First-principles data

Task: estimate the r2SCAN meta-GGA result for an ordered alloy with Ti on 1 of 16 Si sites in Si (Fd-3m) (neutral Si15Ti cell of symmetry F-43m, in shear on (111) along [11-2], other stresses relaxed).
Answer: relative volume change at 19.2% shear strain -1.5 %, relative volume change at 20.1% shear strain -1.6 % and relative volume change at 20.6% shear strain -1.7 %

Q: What does r2SCAN meta-GGA give for AlN (P63mc) (wurtzite structure, in shear on (11-20) along [0001], other stresses relaxed)?
A: The relative volume change at 21% shear strain is -0.7 % and the relative volume change at 24.5% shear strain is -1.1 %.

Task: estimate the r2SCAN meta-GGA result for an ordered alloy with C substituting for 1 of 8 Ga atoms in gallium monoarsenide (F-43m) (cell formula Ga7CAs8, SG F-43m, charge 0, tensile axis [111], other σ_ij = 0) (remark: run without spin, though a magnetic state lies lower at the highest stress).
Answer: volume strain ε_V in tension at ε = 10.6% 6.6 % and volume strain ε_V in tension at ε = 11.2% 7.4 %

Q: What does r2SCAN meta-GGA give for cubic elemental tantalum (Im-3m) (stretched along [100], otherwise unconstrained)?
A: The volume strain ε_V in tension at ε = 1% is 0.2 %, the volume strain ε_V in tension at ε = 2.5% is 0.6 %, the volume strain ε_V in tension at ε = 5% is 1.3 %, the volume strain ε_V in tension at ε = 7.5% is 2.0 %, the volume strain ε_V in tension at ε = 10% is 2.7 % and the volume strain ε_V in tension at ε = 12.5% is 3.3 %.

Task: estimate the r2SCAN meta-GGA result for cubic titanium(III) nitride (Fm-3m) (uniaxial strain ⊥ (111), zero transverse strain) (remark: past the first instability in r2SCAN).
Answer: volume strain ε_V in tension at ε = 33% 33.0 %, volume strain ε_V in tension at ε = 36% 36.0 %, volume strain ε_V in tension at ε = 39% 39.0 %, volume strain ε_V in tension at ε = 42% 42.0 %, volume strain ε_V in tension at ε = 45% 45.0 % and volume strain ε_V in tension at ε = 48% 48.0 %

Q: What does r2SCAN meta-GGA give for tetragonal moly disilicide (I4/mmm) (C11b crystal, compressed along [001], cell otherwise free to relax) (remark: past the first instability in r2SCAN)?
A: The dilatation ΔV/V_0 at an applied compressive strain of 18% is -8.0 %, the dilatation ΔV/V_0 at an applied compressive strain of 20% is -8.6 %, the dilatation ΔV/V_0 at an applied compressive strain of 22% is -9.5 %, the dilatation ΔV/V_0 at an applied compressive strain of 24% is -10.5 %, the dilatation ΔV/V_0 at an applied compressive strain of 26% is -11.6 % and the dilatation ΔV/V_0 at an applied compressive strain of 28% is -12.5 %.

Task: estimate the r2SCAN meta-GGA result for trigonal silicon(IV) oxide (P3_121) (α-quartz phase, strained along the (11-20) normal, zero transverse strain).
Answer: volume strain ε_V in tension at ε = 1.2% 1.2 %, volume strain ε_V in tension at ε = 3% 3.0 %, volume strain ε_V in tension at ε = 6% 6.0 %, volume strain ε_V in tension at ε = 9% 9.0 %, volume strain ε_V in tension at ε = 12% 12.0 % and volume strain ε_V in tension at ε = 15% 15.0 %

Task: estimate the r2SCAN meta-GGA result for cubic wolfram (Im-3m) (biaxial tension, ε_xx = ε_yy, σ_zz = 0, z ⊥ (111)) (remark: past the first instability in r2SCAN).
Answer: volume strain ε_V at 12% in-plane biaxial strain 18.1 %, volume strain ε_V at 14% in-plane biaxial strain 21.6 %, volume strain ε_V at 16% in-plane biaxial strain 25.1 %, volume strain ε_V at 18% in-plane biaxial strain 28.6 %, volume strain ε_V at 20% in-plane biaxial strain 32.1 % and volume strain ε_V at 22% in-plane biaxial strain 35.6 %

Task: estimate the r2SCAN meta-GGA result for cubic carbon (Fd-3m) (biaxial tension, ε_xx = ε_yy, σ_zz = 0, z ⊥ (100)).
Answer: volume strain ε_V at 12% in-plane biaxial strain 22.5 %, volume strain ε_V at 14% in-plane biaxial strain 26.4 %, volume strain ε_V at 16% in-plane biaxial strain 30.4 %, volume strain ε_V at 18% in-plane biaxial strain 34.4 %, volume strain ε_V at 20% in-plane biaxial strain 38.4 % and volume strain ε_V at 22% in-plane biaxial strain 42.2 %

Task: estimate the r2SCAN meta-GGA result for cubic gold (Fm-3m) (under (111)[-1-12] shear, all other stress components relaxed) (remark: past the first instability in r2SCAN).
Answer: relative volume change at 10.5% shear strain 0.5 %, relative volume change at 12.2% shear strain 0.7 %, relative volume change at 14% shear strain 0.9 %, relative volume change at 15.7% shear strain 1.2 %, relative volume change at 17.5% shear strain 1.5 % and relative volume change at 21% shear strain 2.1 %

Task: estimate the r2SCAN meta-GGA result for cubic aluminium (Fm-3m) (uniaxial tension along [111] superimposed on a constant hydrostatic pressure of 4 GPa, other stress components relaxed, stress and strain relative to the hydrostatic state).
Answer: volume strain ε_V in tension at ε = 1% 0.5 %, volume strain ε_V in tension at ε = 2.5% 1.2 %, volume strain ε_V in tension at ε = 5% 2.6 %, volume strain ε_V in tension at ε = 7.5% 4.1 %, volume strain ε_V in tension at ε = 10% 5.7 % and volume strain ε_V in tension at ε = 12.5% 7.5 %

Q: What does r2SCAN meta-GGA give for hexagonal elemental ruthenium (P6_3/mmc) (under (10-10)[-12-10] shear, all other stress components relaxed) (remark: past the first instability in r2SCAN)?
A: The relative volume change at 14% shear strain is 1.2 %, the relative volume change at 17.5% shear strain is 1.8 %, the relative volume change at 19.2% shear strain is 2.1 % and the relative volume change at 21% shear strain is 2.4 %.